Dissolved Au in Nb4N3 (I4/mmm) (rich limits set by the pure elements or spontaneous vacancies, ignoring other compounds) was studied in PBEsol on r²SCAN geometries (remark: the same calculation in r2SCAN missed its lab check; this route is in doubt), where its equilibrium activation energy of diffusion by Nb vacancies, from its most stable site (Nb-rich) equals 5.27 eV and its equilibrium activation energy of diffusion by Nb vacancies, from its most stable site (N-rich) equals 3.24 eV.
Yttrium impurity atoms dissolved in cubic niobium monocarbide (Fm-3m) (element-rich limits at μ$_{i}$ = μ$_{i}$(pure element) or where a vacancy formation energy reaches zero, other compounds neglected) was studied in optB86b-vdW on r²SCAN geometries (remark: the same calculation in r2SCAN missed its lab check; this route is in doubt), where its equilibrium activation energy of diffusion by Nb vacancies, from its most stable site (Nb-rich) equals 8.56 eV and its equilibrium activation energy of diffusion by Nb vacancies, from its most stable site (C-rich) equals 8.44 eV.
Within optB86b-vdW on r²SCAN geometries, gold impurity atoms dissolved in trigonal diniobium nitride (P-31m) (element-rich limits at μ$_{i}$ = μ$_{i}$(pure element) or where a vacancy formation energy reaches zero, other compounds neglected) (remark: the same calculation in r2SCAN missed its lab check) is found to have an equilibrium activation energy of diffusion by Nb vacancies, from its most stable site (Nb-rich) of 5.93 eV and an equilibrium activation energy of diffusion by Nb vacancies, from its most stable site (N-rich) of 4.36 eV.
Within DFT-r2SCAN, silver impurity atoms dissolved in hexagonal niobium nitride (P-6m2) (element-rich limits at μ$_{i}$ = μ$_{i}$(pure element) or where a vacancy formation energy reaches zero, other compounds neglected) (remark: this method missed its lab check) is found to have an equilibrium activation energy of diffusion by Nb vacancies, from its most stable site (Nb-rich) of 5.86 eV and an equilibrium activation energy of diffusion by Nb vacancies, from its most stable site (N-rich) of 3.20 eV.